DFT results

## Mo2Se2Te4W (space group P3m1)
r2SCAN+rVV10 results
lattice constant a: 3.451 Å
lattice constant c: 21.49 Å